## amorphous HfO2 with 6.7 OH per nm², recoil ejection of Hf(OH) from the surface, kick along the outward normal to the group Hf(OH) as a whole, which has 5 Hf-O bonds to the surface and whose Hf lies 3.64 Å below the highest atom, 1.19 nm² cell at 0 K, one trajectory after a recoil of 21.96 eV
r2SCAN molecular dynamics results
remark: may be off, as the trajectory didn't conserve energy well; a learned potential made the glass
potential energy change at 102.57 fs: 11.38 eV
potential energy change at 124.96 fs: 12.13 eV
potential energy change at 147.2 fs: 11.97 eV
potential energy change at 171.47 fs: 12.52 eV
potential energy change at 198.63 fs: 13.47 eV
potential energy change at 227.11 fs: 13.42 eV

## Si(111), with one Cl on each top Si atom, one impact of a neutral 50 eV Ar atom, incident along the normal, aimed at a point 0.1 Å from the highest Si atom, on a line that passes 0.10 Å from Cl 2.1 Å above the top and 0.10 Å from Si at the top, slab at 0 K, depths below the host's highest atom, negative above it
r2SCAN molecular dynamics results
remark: one trajectory, not a mean
potential energy change at 0.8 fs: -0.01 eV
potential energy change at 5 fs: 0.06 eV
potential energy change at 9.2 fs: 1.04 eV
potential energy change at 13.5 fs: 7.62 eV
potential energy change at 18.8 fs: 26.82 eV
potential energy change at 20.1 fs: 25.71 eV